Simulation summary

| Formula | Symmetry | Case | Functional | Remark | Result | measured |
|---|---|---|---|---|---|---|
| Ru4RhAl5 | P4/m, tetragonal | - | SevenNet-l3i5 (machine-learned potential) | - | ΔEf -0.80 eV atom⁻¹ | - |
| Y2PdGa | P21/m | neutral Pd vacancy, 32-atom cell, from the pure elements | HSE06 | doubtful: it includes the strain energy of another functional's geometry | ΔEf 2.69 eV | - |
| Ta4VMn5 (101) surface | P4/mmm, tetragonal | 8.8 Å slab | PET-OMat-S (machine-learned potential) | - | surface formation energy 3.15 J/m2 | - |
| Ba6S5Te | C2/m, monoclinic | Bi_Te center, substitution level 1/4 | HSE06+SOC | doubtful: differences from other cells or methods may come from unequal k-meshes, smearings or other settings | maximum local spin moment 0.143 Bohr magnetons | - |
| Cr2NiB2 | P4/mbm, tetragonal | C_B center, substitution level 1/16 | r2SCAN+rVV10 | - | substitution energy 1.39 eV | - |
| TaPd2 | Immm, orthorhombic | W_Pd center, substitution level 1/18 | PET-OMat-S (machine-learned potential) | - | substitution energy 2.19 eV | - |
| In3Ga4P4As3 | R3m, rhombohedral | v_Ga^0 center (next to 4 As), pure-element reservoirs, 42-atom supercell | GGA-PBEsol | - | ΔEf 2.01 eV | - |
| PuRh3 | Pm-3m | neutral Pu-on-Rh antisite, 32-atom cell | r²SCAN | - | electronic DOS in a window of about ±0.4 eV centered on the Fermi energy 1.052 states/eV per atom; near-EF spin polarization 35.51 %; net spin magnetisation per cell 34.13 Bohr magnetons; maximum local spin moment 4.839 Bohr magnetons | - |
| Ba2ScSbO6 | Fm-3m | P substituting for O, 1 in 24 | GGA-PBEsol | - | net spin magnetisation per cell 1 Bohr magnetons; maximum local spin moment 0.383 Bohr magnetons | - |
| SnInS2Br | P2_1/m, monoclinic | - | r2SCAN+rVV10 | - | electron effective mass 0.46 m_e | - |
| AgCu7 | P4/mmm | (110) surface, 9.2 Å film | r²SCAN | - | surface formation energy 1.47 J/m2 | - |
| VZn3Ga3 | R-3m, rhombohedral | - | HSE06 | - | electronic DOS in a window of about ±0.4 eV centered on the Fermi energy 0.235 states/eV per atom; Voigt–Reuss–Hill shear modulus 60.10 GPa; polycrystalline Young's modulus (Hill) 150.1 GPa; C11 216.5 GPa; C12 63.39 GPa; C13 43.45 GPa | - |
| Nb2VC2 | C2/m | - | r²SCAN | - | smallest interatomic separation 1.982 Å | - |
| InGa3AlN5 | Imm2, orthorhombic | v_In^0 center, 50 atoms per supercell | LDA | - | net spin magnetisation per cell 3.002 Bohr magnetons; maximum local spin moment 0.441 Bohr magnetons | - |
| SrTaNO2 | Ima2, orthorhombic | - | SOGGA11-X | - | calculated band gap 3.50 eV | SrTaNO2 (perovskite, I4/mcm): optical gap = 2.1 eV (powder, 298 K, diffuse reflectance onset) |
| Ga3Al2PSb4 (11-20) surface | R3m, rhombohedral | 4.2 Å slab | HSE06 | - | calculated direct gap Eg,dir 2.093 eV | - |
| BaO3 | Aea2, orthorhombic | - | DD-PBE0 | - | calculated band gap 5.92 eV | - |
| Sc4Ge3 | I-43d, cubic | - | GGA-PBEsol | - | electronic DOS in a window of about ±0.4 eV centered on the Fermi energy 0.519 states/eV per atom; Voigt–Reuss–Hill shear modulus 54.86 GPa; polycrystalline Young's modulus (Hill) 136.4 GPa; C11 187.9 GPa; C12 38.97 GPa; C44 44.64 GPa | - |
| Ba2Ta15O32 | R-3, rhombohedral | - | GGA-PBEsol | - | C33 189.8 GPa; C44 72.35 GPa; Poisson's ratio νH in the Hill approximation 0.275; isotropic aggregate VP 4.968 km/s; transverse elastic wave velocity in the polycrystal 2.770 km/s; Debye temperature (elastic) 394.5 K | - |
| MgLa2Cu2 (101) surface | P4/mbm, tetragonal | 3.5 Å slab | GGA-PBEsol | - | work function 3.01 eV | - |
| YSc2S3 (11-20) surface | P-3m1, trigonal | 7.4 Å slab | SOGGA | doubtful: it includes the strain energy of another functional's geometry | surface formation energy 1.19 J/m2 | - |
| La3ZnIn2 (101) surface | P4/mmm, tetragonal | 10.8 Å slab | GGA-PBEsol | - | work function 3.22 eV | - |
| ZrRhCuSi2 | I-4m2, tetragonal | Au_Cu center, substitution level 1/5 | LDA | - | electronic DOS in a window of about ±0.4 eV centered on the Fermi energy 0.484 states/eV per atom | - |
| Pb4Sn4S7Se | Pm, monoclinic | Sb_Sn center (site 1 of 4), substitution level 1/8 | v2-sregTM | - | calculated HOMO-LUMO energy gap ΔEHL 0.000 eV | - |
| LaHCl2 | R3m | sheet, 3 layers | HISS+SOC | doubtful | ionization potential 8.88 eV | - |
| PtGaSi | F-43m, cubic | Cu_Si center, substitution level 1/8 | N12 | - | electronic DOS in a window of about ±0.4 eV centered on the Fermi energy 0.382 states/eV per atom | - |
| Y3CoNi2 | P4/mmm, tetragonal | Co_Y^0 center (next to 8 Ni), 24 atoms per supercell | GGA-PBEsol | - | average outward breathing displacement of the defect's nearest neighbours -0.394 Å; maximum change in position of a host atom 0.394 Å | - |
| SiGeO4 | C2, monoclinic | - | GGA-PBEsol | - | ΔEf -2.17 eV atom⁻¹ | - |
| MnFe2PtNi2 | P4mm, tetragonal | - | r²SCAN | not the ground state | net magnetization 1.90 μ_B/atom | - |
| IrCo8 | I4/mmm | (001) surface, 5.3 Å film | HSEsol | doubtful: it includes the strain energy of another functional's geometry | surface formation energy 2.23 J/m2 | - |
| NbSe2 | P63/mmc | - | rVV10 | doubtful: the cell's symmetry or starting geometry may have kept it from a lower structure | electronic DOS in a window of about ±0.4 eV centered on the Fermi energy 0.653 states/eV per atom | - |
| Sr2Au6Zn3 | R-3c | neutral O interstitial, 44-atom cell | GGA-PBEsol | - | electronic DOS in a window of about ±0.4 eV centered on the Fermi energy 0.338 states/eV per atom | - |